Mo$_2$C (molybdenum carbide) in Pbcn, orthorhombic, interstitial S atom (S$_{i}$), energetically most favorable site, gaseous S$_2$ as the S reservoir by r2SCAN+rVV10 on rescaled r2SCAN geometries (remark: not checked against measurements; the lowest interstitial has a host atom off its site, which may take a high barrier to reach; in the undisturbed crystal it would dissolve less, bind to vacancies more strongly and perhaps move faster) → E$_{sol}$ (no ZPE) 2.20 eV, E$_{sol}$ incl. r2SCAN ZPE 2.25 eV
bixbyite In$_2$O$_3$ in Ia-3, cubic, O self-interstitial next to Sn on the In site (O$_{i}$–Sn$_{In}$), charge 0, spin 1/2, on the In site with 6 O at a mean 2.19 Å, about C1 symmetry, nucleus: O with 1 Sn at 2.08 Å, 2 In at 2.09 to 2.16 Å and 1 O at 2.14 Å, 2.14 Å from the atom with the most spin by HSE06 hybrid DFT (remark: this charge is never the stable one) → Fermi contact hyperfine coupling a$_{iso}$ of ¹⁷O -75.4 MHz, anisotropic part b of the ¹⁷O hyperfine interaction (A∥ = a$_{iso}$ + 2b) -59.7 MHz, ¹⁷O NQCC -3.88 MHz, EFG asymmetry parameter η 0.08, atomic spin population (Voronoi partitioning) 0.356 electrons, N$_s$↑ − N$_s$↓ in the atom's PAW sphere 0.012 electrons
bare (100) face of TiN, C atom (in C9H17N2Zr; bonded to H, 2 C and Zr; one of 5 alike) of the adsorbed product of the step ZrCp(NMe2)3 → Zr(C5H5)(NMe2)2* + NMe2*, surface coverage 0.86 nm⁻² by RPBE ΔSCF on r2SCAN+rVV10 geometries (remark: its lab check passed, but had no case like this; the program warned about the relaxation's electronic state; the product may have lower forms) → C 1s core-level binding energy (CLBE, Fermi-level reference, aligned to one measured peak) 285.16 eV
cation-codoped polar orthorhombic Hf$_{0.5}$Zr$_{0.5}$O$_2$ containing Sr (6.25% of cation sites) and Nb (12.5% of cation sites), fully relaxed, one Hf$_{13}$Zr$_{13}$Nb$_4$Sr$_2$O$_{64}$ special quasirandom structure (SQS), single-domain, x_1 along the long axis and x_3 along P, with P referenced to fluorite by HSE06 hybrid DFT (remark: not checked against measurements) → e$_{33}$ -1.42 C/m2, e$_{31}$ -3.08 C/m2, e$_{32}$ -2.30 C/m2, e$_{15}$ -0.33 C/m2, e$_{24}$ 0.82 C/m2
cation-codoped polar orthorhombic HfO$_2$ containing Al (9.38% of cation sites) and V (9.38% of cation sites), fully relaxed, one Hf$_{26}$Al$_3$V$_3$O$_{64}$ special quasirandom structure (SQS), single-domain, x_1 along the long axis and x_3 along P, with P referenced to fluorite by DFT-LDA (remark: not checked against measurements) → e$_{31}$ -1.80 C/m2, e$_{32}$ -2.19 C/m2, e$_{15}$ -0.37 C/m2, e$_{24}$ 0.71 C/m2
lateral Ga diffusion within the coincidence-lattice interface of Rh(111) on Ti-terminated TiN(111), 16:13 supercell match, relative rotation 13.9°, with the strain (-0.4% and -0.4%) applied to TiN by r2SCAN meta-GGA (remark: this method missed its lab check; an idealized interface; metastable, as the host can rebuild around the defect) → Q along [-101] (formation + migration) 3.07 eV, Q along [1-21] (formation + migration) 3.07 eV, minimum activation energy over directions, referenced to bulk diffusion -0.29 eV, effective boundary activation energy with segregation, Q$_{gb}$ + E$_{seg}$, minus the bulk activation energy (lowest-Q direction) -0.37 eV
A-type La$_2$O$_3$, Mn on the La site (Mn$_{La}$), charge +1, spin 3/2, about Cs symmetry, nucleus: O with 1 Mn at 1.76 Å and 3 La at 2.41 to 2.44 Å, 1.76 Å from the atom with the most spin by HSE06 hybrid DFT (remark: this charge is never the stable one) → Fermi contact hyperfine coupling a$_{iso}$ of ¹⁷O -1.58 MHz, anisotropic part b of the ¹⁷O hyperfine interaction (A∥ = a$_{iso}$ + 2b) 7.20 MHz, ¹⁷O NQCC -6.28 MHz, EFG asymmetry parameter η 0.14, atomic spin population (Voronoi partitioning) 0.004 electrons, p contribution to the site's PAW-sphere spin magnetisation -0.007 electrons
surface reaction HCOOH_ads → CHOH_ads + O_ads on Mo(110) with 1.8 × 10¹⁴ cm⁻² of preadsorbed CH$_2$CHCHCH$_2$, 1.12 nm² surface supercell by r2SCAN+rVV10//rev-vdW-DF2 (remark: not checked against measurements; the layer has a lower arrangement that the search missed) → Δ$_r$E for separately adsorbed species -1.37 eV
N_O accompanied by added F near the interface of an a-SiO$_2$ layer on a-InGaZnO$_4$ (model #2), 3.5 Å into the a-InGaZnO$_4$ from interface 1 by HSE06 hybrid DFT (remark: one site in one model; shallow levels aren't counted; includes a wider rearrangement of the stack; its depth differs with its charge) → lowest-formation-energy charge state with the Fermi level at the valence band edge of amorphous InGaZnO$_4$ 6 e
amorphous In-Ga-Zn-O (In:Ga:Zn = 1:4:1), O atom (bonded to 3 Ga at 1.86 to 1.95 Å), defect-free quenched configuration #8 by r2SCAN meta-GGA (remark: such values missed their lab check; a learned potential made the glass) → oxygen-17 quadrupolar coupling C_Q 6.08 MHz, EFG asymmetry parameter η 0.16
Ag(111) surface, no adsorbates or surface termination groups, reaction W(CO)6 → W(CO)5* + CO* (dissociative adsorption), surface cell area 1.15 nm² by r2SCAN+rVV10 (remark: this method missed its lab check on barriers) → surface reaction barrier from the adsorbed reactant, E$_{act}$ 0.85 eV, transition-state energy relative to the separated reactants 0.40 eV, reverse activation energy 1.01 eV, maximum uphill energy along the reaction pathway, from any state to any later one 0.85 eV
α-cristobalite SiO2(101) with 4.9 single silanols per nm², reaction Al-O-H* + SiMe3(NMe2) → Al-O-SiMe3* + HNMe2 (next cycle's ligand exchange; following O-H* + AlMe3 → O-AlMe2* + CH4 and then O-AlMe2* + H2O → O-AlMe(OH)* + CH4 and then O-AlMe(OH)* + H2O → O-Al(OH)2* + CH4; the grafted Al is bonded to one O and one OH of the surface), 1.63 nm² cell by r2SCAN+rVV10 (remark: the saddle covers only a later part of the step; the starting surface has a lower form) → TS bond length of the new H-N bond 1.02 angstrom, TS bond length of the new Si-O bond 1.83 angstrom, TS bond length of the new H-O bond 1.05 angstrom, interatomic O-H distance at the TS for the shorter of two bonds that break 1.47 angstrom, transition-state O-H bond length, longer of the two bonds broken 2.41 angstrom, TS bond length of the scissile Si-N bond 2.08 angstrom
Ru(c-CCHCHCHCH)(C$_2$H$_5$)(CO)$_2$* → Ru(C$_2$H$_5$)(CO)$_2$* + c-CCHCHCHCH* on Ru(10-11) by harmonic transition-state theory on optB88-vdW//rev-vdW-DF2 (remark: the same calculation in rev-vdW-DF2 missed its lab check on barriers; a ligand is bound by another atom than usual; an adsorbate's ring lies on the surface, and has nearly left its metal) → 200 °C forward rate constant, log10(k/s⁻¹) 5.5, 300 °C forward rate constant, log10(k/s⁻¹) 7.1, 400 °C forward rate constant, log10(k/s⁻¹) 8.2
monoclinic ZrO$_2$ in P2$_1$/c, monoclinic, Hf on the Zr site next to C on the O site (Hf$_{Zr}$–C$_{O}$), charge +3, spin 1/2, on the O site with 3 Zr at a mean 2.09 Å, about C1 symmetry, nucleus: Zr with 7 O at 2.09 to 2.23 Å, 2.92 Å from the atom with the most spin by DD-PBE0 on HSE06 geometries (remark: the isotropic part is numerically unsure by about 3 MHz; the isotropic part lacks core polarization) → isotropic component of the ⁹¹Zr hyperfine tensor -7.83 MHz
C in Fd-3m, Zr on C's site, net spin 1 μB at charge +1 and 0 μB at charge 0 by HISS (remark: from an extrapolated curve; such barriers missed their lab check, and real ones can be far lower) → E$_b$,p (classical, CC diagram, q = 0 before capture) 0.19 eV
m-HfO$_2$, interstitial Cu atom next to Zr on the Hf site (Cu$_{i}$–Zr$_{Hf}$), most stable geometry for each charge state by r2SCAN meta-GGA (remark: the supercell may bias an open shell's anisotropy; not checked against measurements) → minimum eigenvalue of the elastic dipole tensor P(q = +2), electron chemical potential at the VBM (positive for a defect that expands the host) 3.2 eV, middle principal elastic dipole moment at charge +2, Fermi level at VBM (sign convention: positive expands the crystal) 10.8 eV, maximum principal elastic dipole, charge +2, E$_F$ − E$_{VBM}$ = 0 (positive for expansion) 14.2 eV
amorphous In-Ga-Zn-O (In:Ga:Zn = 4:1:1), O atom (of a hydroxyl; neighbours Ga at 1.93 Å (which has 5 O), In at 2.25 Å (6 O); H at 0.971 Å; 0.97 Å from the defect) at interstitial H (charge +1; as a hydroxyl; nearest metals Ga at 2.3 Å, Ga at 2.6 Å, In at 2.7 Å, Zn at 3.2 Å and In at 3.2 Å) by HSE06 on r2SCAN geometries (remark: such values missed their lab check; a learned potential made the glass; the sign means little, as η is near 1) → oxygen-17 quadrupolar coupling C_Q 6.30 MHz, EFG asymmetry parameter η 0.97
wurtzite AlN in P63mc, Pt on Al's site, net spin 3 μB at charge 0 and 2 μB at charge -1 by DD-r2SCAN → acceptor ionization energy (0/−) 3.33 eV, (0/−) CTL below the CBM 3.32 eV
WOCl$_4$/CH$_3$-covered tetragonal WSi$_2$(112) (Si-terminated, 4.8 CH$_3$/nm²), 1.24 nm² surface supercell by r2SCAN+rVV10//rev-vdW-DF2 (remark: the same calculation in rev-vdW-DF2 missed its lab check on clean surfaces; includes a transfer of charge that depends on the cell, and is probably overstated; an adsorbed state may be short-lived; it binds differently on the clean surface) → ΔΔE_ads vs. clean surface (positive = weaker binding) 1.69 eV
perovskite CaTiO3 with 1 Sr for Ca and 1 Zr for Ti in 8 formula units, one quasi-random cell, stress-free, space group P1, pseudocubic axes a ≤ b ≤ c, single domain at 0 K and fixed strain by DFT-LDA (remark: the same calculation in r2SCAN+rVV10 missed its lab check; the perovskite cell's tilts and polarity may come from its cation order; the cell is polar, so this may be a frozen ferroelectric's response; r2SCAN+rVV10 overestimates undoped CaTiO3's permittivity) → static relative permittivity ε$_r$ (lowest principal value) 104, intermediate principal component of the diagonalized static dielectric tensor 217, ε$_{static}$ (largest eigenvalue) 254
Mg-Ta co-doped h-BN-like GaN (16.7% Mg, 8.33% Ta of cation sites), constrained to be planar, fully relaxed, single Ga$_{36}$Mg$_8$Ta$_4$N$_{48}$ SQS by r2SCAN+rVV10 → effective coordination number of Ga 3.9, average bond distance of Ga to its bonded neighbors 1.977 angstrom, effective coordination number of Mg 4.5, average bond distance of Mg to its bonded neighbors 2.093 angstrom, effective coordination number of Ta 4.2, average bond distance of Ta to its bonded neighbors 1.995 angstrom
the aqueous cleavage of the Ga-N bond of GaCl2(H2O)-NHGa(OH)2(H2O) (a cluster model of GaN) by HF2⁻, 3 further explicit waters, etchant at 1 mol/L, a path on which the metal first binds the new group by ωB97M-V/SMD//B3LYP-D4 (remark: this method missed its lab check; the change with temperature is unreliable; the metal has fewer neighbors than in many solids, so may react far more easily than its film; the metal may hold too few waters; ωB97M-V's barriers on metals are below measured ones; forms with a further bridge, which can be much lower, were left out) → Gibbs free energy of activation ΔG‡ at 80 °C for the greatest climb from the reactants or any previously reached minimum 50.2 kJ mol⁻¹, log₁₀(k$_{TST}$/s⁻¹) per bond (80 °C, [etchant] = 1 M) 5.4
rutile SnO$_2$ in P4$_2$/mnm, tetragonal, Ru on the Sn site (Ru$_{Sn}$), charge 0, S = 1, approximately D2h symmetry by HSE06 hybrid DFT → total oxygen spin population 0.43 electrons, total ruthenium spin population 1.56 electrons, total tin spin population 0.00 electrons
H$_2$O$_2$* + Cl* → OOH* + HCl* on Co(0001) by optB88-vdW//rev-vdW-DF2 (remark: the same calculation in rev-vdW-DF2 missed its lab check; only an estimate, as no saddle converged; a reactant or product has no intact minimum) → transition-state energy relative to the separately adsorbed reactants 1.16 eV
bare wurtzite ZnO(10-10), reaction H2 → H* + H* (dissociative adsorption), 1.34 nm² cell by rev-vdW-DF2//r2SCAN+rVV10 (remark: r2SCAN+rVV10 missed its lab check on barriers) → E(TS) − E(adsorbed reactants) 0.16 eV, transition-state energy relative to the separated reactants 0.02 eV, maximum cumulative rise in energy from any state to a later one on the reaction profile, net of any dips 0.16 eV
α-TeO2, substitutional gold impurity at the tellurium site, using elemental reference phases for the atomic chemical potentials by HSE06 hybrid DFT (remark: not checked against measurements) → formation energy with the Fermi level at midgap 3.53 eV, q minimizing the formation energy E$_f$(q) at E$_F$ = E$_g$/2 above the VBM -1 e, defect formation energy of the +1 charge state for E$_F$ at the valence band edge 3.62 eV, defect formation energy of the -1 charge state for E$_F$ at the valence band edge 5.63 eV, defect formation energy of the -2 charge state for E$_F$ at the valence band edge 7.78 eV, defect formation energy of the -3 charge state for E$_F$ at the valence band edge 10.27 eV
p(2×2) asymmetric-dimer phase of clean Si$_{0.5}$Ge$_{0.5}$(100), C atom (bonded to 3 H and N; one of 6 alike) of intact adsorbed HfCp(NMe2)3, surface coverage 0.82 nm⁻² by HSE06 ΔSCF on r2SCAN+rVV10 geometries (remark: not checked against measurements; one random arrangement of the alloy; partly dissociated, with a bond stretched by over 18%; at best metastable, as a reacted form is lower) → C 1s core-level shift relative to C bonded to 3 H and one N in gas-phase CpHf(NMe2)3 -0.71 eV
3C-SiC in F-43m, cubic, interstitial H atom next to a C antisite on the Si site (H$_{i}$–C$_{Si}$), 3C polytype, charge 0, spin 1/2, about C3v symmetry, nucleus: C with 1 C at 1.57 Å and 3 Si at 1.90 to 1.95 Å, 1.57 Å from the atom with the most spin, mean of 3 alike by PBEsol on HSE06 geometries → isotropic ¹³C hyperfine coupling constant -3.51 MHz, anisotropic ¹³C HFC A$_{aniso}$ (A∥ = A$_{iso}$ + 2A_aniso) 1.84 MHz, atomic spin population (Voronoi partitioning) 0.022 electrons
wurtzite GaN in P6$_3$mc, hexagonal, Si on the Ga site next to Mn on the Ga site (Si$_{Ga}$–Mn$_{Ga}$), charge 0, spin 5/2, about Cs symmetry, nucleus: Ga with 4 N at 1.91 to 1.97 Å, 3.19 Å from the atom with the most spin, mean of 2 alike by r2SCAN on HSE06 geometries → e²qQ/h for ⁶⁹Ga -10.7 MHz, atomic spin population (Voronoi partitioning) 0.009 electrons
rhombohedral LaAlO3 in R-3c, Ce on Al's site by DD-RSH-CAM (remark: not checked against measurements) → zero-phonon line (ZPL) for hole capture at q = 0 5.05 eV, E$_{rel}$ (h⁺ capture at q = 0) 1.11 eV, average phonon energy for hole capture in charge state 0 91 meV, lower-bound Huang-Rhys factor for capture of a hole by the defect with charge 0 12.3, classical barrier ΔE$_b$ for non-radiative hole capture in the 0 charge state 3.47 eV, luminescence peak if a centre of charge 0 captures a hole radiatively 3.93 eV
gaseous Ge(Me-amd)2, name: bis(N,N'-dimethylacetamidinato)germanium by G0W0@ωB97X-D3(BJ)//ωB97X-D3(BJ) → BE of occupied level 13 (levels counted from the highest, degeneracies grouped) 15.9 eV, BE of occupied level 14 (levels counted from the highest, degeneracies grouped) 16.2 eV, BE of occupied level 15 (levels counted from the highest, degeneracies grouped) 16.4 eV, BE of occupied level 16 (levels counted from the highest, degeneracies grouped) 16.9 eV, BE of occupied level 17 (levels counted from the highest, degeneracies grouped) 17.7 eV
intermetallic RhAl in Pm-3m, cubic, bound He–vacancy pair, with the vacancy on the Rh site, by RPBE on rescaled r2SCAN geometries (remark: not checked against measurements) → log10 of the vacancy concentration per host atom required to trap 50% of the He at 100 °C -51.0, log10 of the vacancy concentration per host atom required to trap 50% of the He at 400 °C -27.9, log10 of the vacancy concentration per host atom required to trap 50% of the He at 800 °C -17.2